Simulation summary

[HSE06 on r²SCAN geometries] amorphous InGaZnO4 generated with a cooling rate of 3 K/ps, Zn atom (bonded to 5 O at 1.98 to 2.25 Å), no defects, quench #7 (remark: such values missed their lab check; a learned potential made the glass): electric quadrupole interaction constant C_Q(⁶⁷Zn) = 14.2 MHz
[r2SCAN] amorphous In-Ga-Zn oxide (In:Ga:Zn = 3:1:2), Zn atom (neighbours O at 1.94, 1.98, 1.99 and 2.14 Å; nearest metal Zn at 2.78 Å; 3.58 Å from the defect) at an O vacancy (charge +2; the missing O was bonded to 1 In, 1 Ga and 2 Zn; nearest metals Ga at 1.9 Å, In at 2.4 Å, Zn at 2.4 Å, Zn at 2.9 Å and Zn at 3.0 Å) (remark: such values missed their lab check; a learned potential made the glass; includes a lasting rearrangement of the glass; the sign means little, as η is near 1): electric quadrupole interaction constant C_Q(⁶⁷Zn) = 24.1 MHz, quadrupolar asymmetry = 0.94
[LAK on r²SCAN geometries] amorphous ternary oxide containing gallium and zinc in a mole ratio of 1 to 5, Zn atom (bonded to 4 O; 3.27 Å from the defect) at interstitial H (charge -1; as H on metal; nearest metals Zn at 1.7 Å, Zn at 1.8 Å, Zn at 2.6 Å, Zn at 3.3 Å and Zn at 3.3 Å) (remark: such values missed their lab check; a learned potential made the glass; usually not the lowest form at this charge; the sign means little, as η is near 1): electric quadrupole interaction constant C_Q(⁶⁷Zn) = -25.9 MHz
[HSE06 on r²SCAN geometries] amorphous In-Zn oxide (In:Zn = 1:3), Zn atom (bonded to 4 O; 3.96 Å from the defect) at an O vacancy holding one H (charge -1; as H on metal; the missing O was bonded to 1 In and 3 Zn; nearest metals Zn at 1.5 Å, Zn at 1.8 Å, In at 2.0 Å, Zn at 2.5 Å and Zn at 3.1 Å) (remark: such values missed their lab check; a learned potential made the glass; it may ionize in a larger cell; metals trap two of the electrons, and in HSE06 such forms are almost never as stable as charge +1; the sign means little, as η is near 1): electric quadrupole interaction constant C_Q(⁶⁷Zn) = -12.7 MHz
[r2SCAN] amorphous 2:2:1 indium-gallium-zinc oxide, Zn atom (bonded to 4 O at 1.85 to 2.13 Å), no defects, quench #6 (remark: such values missed their lab check; a learned potential made the glass): electric quadrupole interaction constant C_Q(⁶⁷Zn) = -31.3 MHz, quadrupolar asymmetry = 0.54
[r2SCAN] amorphous In-Ga-Zn oxide (In:Ga:Zn = 1:3:2), Zn atom (bonded to 4 O; 3.65 Å from the defect) at interstitial H (charge +1; as a hydroxyl; nearest metals Zn at 2.2 Å, Zn at 2.4 Å, Ga at 2.4 Å, Zn at 2.5 Å and Zn at 2.5 Å) (remark: such values missed their lab check; a learned potential made the glass): electric quadrupole interaction constant C_Q(⁶⁷Zn) = 21.2 MHz, quadrupolar asymmetry = 0.30
[LAK on r²SCAN geometries] amorphous ternary oxide containing gallium and zinc in a mole ratio of 1 to 2, Zn atom (bonded to 4 O at 1.96 to 2.12 Å), no defects, quench #1 (remark: such values missed their lab check; a learned potential made the glass): electric quadrupole interaction constant C_Q(⁶⁷Zn) = 5.1 MHz
[LAK on r²SCAN geometries] amorphous ternary oxide containing indium and zinc in a mole ratio of 1 to 5, Zn atom (bonded to 4 O; to 5 O without the defect; 2.41 Å from the defect) at interstitial H (charge +1; as a hydroxyl; nearest metals Zn at 2.4 Å, Zn at 2.5 Å, Zn at 2.6 Å, Zn at 2.6 Å and Zn at 2.7 Å) (remark: such values missed their lab check; a learned potential made the glass; includes a lasting rearrangement of the glass): electric quadrupole interaction constant C_Q(⁶⁷Zn) = 19.0 MHz
[HSE06 on r²SCAN geometries] amorphous 5:1:6 indium-gallium-zinc oxide, Zn atom (bonded to 3 O; to 4 O without the defect; 3.22 Å from the defect) at an O vacancy (charge 0; the missing O was bonded to 1 In, 1 Ga and 1 Zn; nearest metals Zn at 1.5 Å, Ga at 1.7 Å, In at 2.7 Å, Zn at 3.2 Å and Zn at 3.4 Å) (remark: such values missed their lab check; a learned potential made the glass; it may ionize in a larger cell): electric quadrupole interaction constant C_Q(⁶⁷Zn) = 50.5 MHz
[HSE06 on r²SCAN geometries] amorphous ternary oxide containing indium and zinc in a mole ratio of 1 to 2, Zn atom (neighbours O at 1.94, 2.00 and 2.03 Å; H at 1.61 Å; nearest metal Zn at 2.71 Å; 1.61 Å from the defect) at an O vacancy holding one H (charge +1; as H on metal; the missing O was bonded to 1 In and 3 Zn; nearest metals Zn at 1.6 Å, Zn at 2.3 Å, In at 2.3 Å, Zn at 2.9 Å and Zn at 3.6 Å) (remark: such values missed their lab check; a learned potential made the glass; includes a lasting rearrangement of the glass): electric quadrupole interaction constant C_Q(⁶⁷Zn) = 19.8 MHz, quadrupolar asymmetry = 0.74
[HSE06 on r²SCAN geometries] amorphous 5:1:3 indium-gallium-zinc oxide, Zn atom (bonded to 4 O at 1.90 to 2.09 Å), no defects, quench #1 (remark: such values missed their lab check; a learned potential made the glass): electric quadrupole interaction constant C_Q(⁶⁷Zn) = -29.8 MHz
[HSE06 on r²SCAN geometries] amorphous In-Ga-Zn oxide (In:Ga:Zn = 1:3:6), Zn atom (bonded to 4 O; 3.52 Å from the defect) at interstitial H (charge +1; as a hydroxyl; nearest metals Zn at 2.5 Å, Zn at 2.7 Å, In at 2.7 Å, Zn at 2.7 Å and Ga at 2.8 Å) (remark: such values missed their lab check; a learned potential made the glass; includes a lasting rearrangement of the glass): electric quadrupole interaction constant C_Q(⁶⁷Zn) = -31.1 MHz